| Formula | Space group | Functional | Result |
|---|---|---|---|
| Sc4Co3Ga | P4/mmm | r2SCAN | magnetic moment on the scandium atom -0.25 Bohr magnetons |
| GaInLaCa | F-43m, no. 216 | r2SCAN | Ga 4p projected DOS at the Fermi level (states/eV per Ga atom) 0.52 |
| Sc6C2OS3 | C2/m, no. 12 | r2SCAN | shear modulus 95.9 GPa; tensile modulus 232 GPa; Poisson's ratio ν 0.21; density 3.79 g/cm^3; bulk modulus B 134 GPa; universal elastic anisotropy index 0.06 |
| LaPdCuGe2 | I-4m2 | r2SCAN | number of electrons in occupied 3d states per Cu atom 9.7; occupied Cu 3d band centre relative to E_F -3.17 eV; number of electrons in occupied 4s states per Ge atom 1.4; occupied Ge 4s band centre relative to E_F -8.88 eV; number of electrons in occupied 4p states per Ge atom 3.0; occupied Ge 4p band centre relative to E_F -3.06 eV |